Calculated properties

CuNiF<sub>3</sub> in R-3c, #167
functional: PBE+U
computed gap between occupied and unoccupied bands at the sampled k-points (may overestimate the band gap, reported as 0 below 0.1 eV): 0.30 eV

Mn<sub>5</sub>Cu<sub>4</sub>As<sub>4</sub> in C2/m, #12
functional: DFT (PBE)
computed gap between occupied and unoccupied bands at the sampled k-points (may overestimate the band gap, reported as 0 below 0.1 eV): 0.00 eV

La3Mn5ZrO14 in P321
functional: r2SCAN meta-GGA
computed gap between occupied and unoccupied bands at the sampled k-points (may overestimate the band gap, reported as 0 below 0.1 eV): 0.00 eV

Ca<sub>3</sub>Mg<sub>2</sub>Ni<sub>13</sub> in R-3m, #166
functional: DFT (PBE)
computed gap between occupied and unoccupied bands at the sampled k-points (may overestimate the band gap, reported as 0 below 0.1 eV): 0.00 eV

EuCoNiBi<sub>2</sub> in P4/nmm, #129
functional: PBE+U
computed gap between occupied and unoccupied bands at the sampled k-points (may overestimate the band gap, reported as 0 below 0.1 eV): 0.00 eV

Ca<sub>3</sub>FeCoO<sub>6</sub> in R-3c, #167
functional: PBE+U
computed gap between occupied and unoccupied bands at the sampled k-points (may overestimate the band gap, reported as 0 below 0.1 eV): 0.56 eV

Ho2Mn12P7 in P-6
functional: DFT (PBE)
remark: 4f levels left out
computed gap between occupied and unoccupied bands at the sampled k-points (may overestimate the band gap, reported as 0 below 0.1 eV): 0.00 eV

Mg<sub>2</sub>BiVO<sub>6</sub> in Cmcm, #63
functional: PBE+U
computed gap between occupied and unoccupied bands at the sampled k-points (may overestimate the band gap, reported as 0 below 0.1 eV): 3.17 eV

Ba<sub>2</sub>CoGa<sub>3</sub>O<sub>8</sub> in P2<sub>1</sub>, #4
functional: PBE+U
computed gap between occupied and unoccupied bands at the sampled k-points (may overestimate the band gap, reported as 0 below 0.1 eV): 1.71 eV

Cs<sub>2</sub>MgNiF<sub>6</sub> in P4/mmm, #123
functional: PBE+U
computed gap between occupied and unoccupied bands at the sampled k-points (may overestimate the band gap, reported as 0 below 0.1 eV): 5.11 eV

Mn<sub>6</sub>FeO<sub>8</sub> in C2/m, #12
functional: r2SCAN meta-GGA
computed gap between occupied and unoccupied bands at the sampled k-points (may overestimate the band gap, reported as 0 below 0.1 eV): 0.00 eV

Sm4V3B6 in R-3m
functional: DFT (PBE)
remark: 4f levels left out
computed gap between occupied and unoccupied bands at the sampled k-points (may overestimate the band gap, reported as 0 below 0.1 eV): 0.00 eV

KNi4In2 in I4/mcm
functional: DFT (PBE)
computed gap between occupied and unoccupied bands at the sampled k-points (may overestimate the band gap, reported as 0 below 0.1 eV): 0.00 eV

LiFe<sub>6</sub>Si<sub>4</sub> in R-3m, #166
functional: DFT (PBE)
computed gap between occupied and unoccupied bands at the sampled k-points (may overestimate the band gap, reported as 0 below 0.1 eV): 0.00 eV

Na<sub>2</sub>BaFe<sub>4</sub>F<sub>12</sub> in Cm, #8
functional: PBE+U
computed gap between occupied and unoccupied bands at the sampled k-points (may overestimate the band gap, reported as 0 below 0.1 eV): 3.45 eV

Y<sub>2</sub>Cr<sub>5</sub>Ga<sub>9</sub> in I4/mmm, #139
functional: DFT (PBE)
computed gap between occupied and unoccupied bands at the sampled k-points (may overestimate the band gap, reported as 0 below 0.1 eV): 0.00 eV

Gd9W4Sb in P63/mmc
functional: PBE+U
computed gap between occupied and unoccupied bands at the sampled k-points (may overestimate the band gap, reported as 0 below 0.1 eV): 0.00 eV

Y<sub>3</sub>Co<sub>13</sub>Si<sub>2</sub> in P6/mmm, #191
functional: DFT (PBE)
computed gap between occupied and unoccupied bands at the sampled k-points (may overestimate the band gap, reported as 0 below 0.1 eV): 0.00 eV

EuAsP9 in Cmc21
functional: PBE+U
computed gap between occupied and unoccupied bands at the sampled k-points (may overestimate the band gap, reported as 0 below 0.1 eV): 1.06 eV

CoPd<sub>4</sub>Al<sub>2</sub> in Pnma, #62
functional: DFT (PBE)
computed gap between occupied and unoccupied bands at the sampled k-points (may overestimate the band gap, reported as 0 below 0.1 eV): 0.00 eV

Co<sub>3</sub>In<sub>6</sub>Al<sub>4</sub> in P6<sub>3</sub>/mmc, #194
functional: DFT (PBE)
computed gap between occupied and unoccupied bands at the sampled k-points (may overestimate the band gap, reported as 0 below 0.1 eV): 0.00 eV

Ho<sub>4</sub>GdGa<sub>9</sub>Al<sub>6</sub> in R-3m, #166
functional: PBE+U
remark: 4f levels left out
computed gap between occupied and unoccupied bands at the sampled k-points (may overestimate the band gap, reported as 0 below 0.1 eV): 0.00 eV

BeGd<sub>2</sub>Ge<sub>3</sub> in Fmmm, #69
functional: PBE+U
computed gap between occupied and unoccupied bands at the sampled k-points (may overestimate the band gap, reported as 0 below 0.1 eV): 0.00 eV

Rb4NiSi2O7 in P-1
functional: r2SCAN meta-GGA
computed gap between occupied and unoccupied bands at the sampled k-points (may overestimate the band gap, reported as 0 below 0.1 eV): 1.01 eV

Ga2NiCo8Sm in I41/amd, No. 141
functional: DFT (PBE)
remark: 4f levels left out
computed gap between occupied and unoccupied bands at the sampled k-points (may overestimate the band gap, reported as 0 below 0.1 eV): 0.00 eV

Sr<sub>2</sub>Hg<sub>3</sub>Mn<sub>7</sub>O<sub>14</sub> in C2/m, #12
functional: r2SCAN meta-GGA
computed gap between occupied and unoccupied bands at the sampled k-points (may overestimate the band gap, reported as 0 below 0.1 eV): 0.00 eV

CsIn<sub>2</sub>FeF<sub>10</sub> in Pmma, #51
functional: PBE+U
computed gap between occupied and unoccupied bands at the sampled k-points (may overestimate the band gap, reported as 0 below 0.1 eV): 3.71 eV

SrCa<sub>2</sub>Co<sub>2</sub>O<sub>6</sub> in I4/mmm, #139
functional: PBE+U
computed gap between occupied and unoccupied bands at the sampled k-points (may overestimate the band gap, reported as 0 below 0.1 eV): 1.26 eV

V<sub>2</sub>TlO<sub>5</sub> in Pmn2<sub>1</sub>, #31
functional: r2SCAN meta-GGA
computed gap between occupied and unoccupied bands at the sampled k-points (may overestimate the band gap, reported as 0 below 0.1 eV): 0.63 eV

NaTi4Co3O12 in Immm
functional: r2SCAN meta-GGA
computed gap between occupied and unoccupied bands at the sampled k-points (may overestimate the band gap, reported as 0 below 0.1 eV): 0.00 eV

Ni2Te2O9 in Fdd2
functional: r2SCAN meta-GGA
computed gap between occupied and unoccupied bands at the sampled k-points (may overestimate the band gap, reported as 0 below 0.1 eV): 0.00 eV

Li<sub>2</sub>VMo<sub>2</sub>O<sub>8</sub> in P1, #1
functional: PBE+U
computed gap between occupied and unoccupied bands at the sampled k-points (may overestimate the band gap, reported as 0 below 0.1 eV): 1.26 eV